Computed values

HSE06 ΔSCF on r²SCAN+rVV10 geometries run on bare anatase TiO2(101), O atom (bonded to C, and to Ti of the surface) of intact adsorbed HCOOH, coverage 0.86 per nm² finished: O 1s core ionization energy (relative to the vacuum level of the surface with no adsorbate, calibrated using one experimental peak) = 538.32 eV, O 1s core-level shift with respect to the substrate line = 2.68 eV